At the rev-vdW-DF2//r2SCAN+rVV10 level, the etch step *RuI + *I → RuI2(g) (the Ru is an adatom, and takes I from the terrace) on Ru(0001) with a terrace I density of 1.0 per nm² (1.01 nm² cell) (remark: not checked against measurements; its electronic state is in doubt; the initial surface has a lower form; the open-shell product is less sure) shows an Ea,overall (largest rise from any state to a later one, incl. desorption) of 6.27 eV. According to rev-vdW-DF2//r2SCAN+rVV10, the reaction O-H* + O-Zr(NEt2)3* → (O)2Zr(NEt2)2* + HNEt2 (later ligand exchange; following O-H* + Zr(NEt2)4 → O-Zr(NEt2)3* + HNEt2; the grafted Zr is bonded to two O of the surface) on (1̄11) surface of monoclinic ZrO₂, hydroxylated with 4.5 bridging OH per nm² (1.33 nm² cell) (remark: r2SCAN+rVV10 missed its lab check on barriers; other bonds change too; the path ends above the lowest product, and the step's own rise may be far lower) has an overall ΔE‡ including the desorption step (greatest rise from any state to any that follows it) of 1.06 eV. At the rev-vdW-DF2//r2SCAN+rVV10 level, the etch step (*Si)SiHF2 + H(g) → *Si• + SiH2F2(g) (H• breaking the last Si-Si back bond) on Si(111) with one H bonded to every outermost Si atom (1.15 nm² cell) (remark: r2SCAN+rVV10 missed its lab check on barriers; no saddle was found; semilocal DFT tends to lower or remove radicals' barriers) shows an Ea,overall (largest rise from any state to a later one, incl. desorption) of 0.20 eV. According to HSE06-D3(BJ)//r2SCAN+rVV10, the reaction O-H* + LaCp3 → O-La(C5H5)2* + CpH (first ligand exchange) on (101) face of α-cristobalite (SiO₂) bearing 4.9 single silanols (≡Si–OH) per square nanometre (1.63 nm² cell) (remark: r2SCAN+rVV10 missed its lab check on barriers; the path ends above the lowest product, and the step's own rise may be far lower) has an overall ΔE‡ including the desorption step (greatest rise from any state to any that follows it) of 1.24 eV.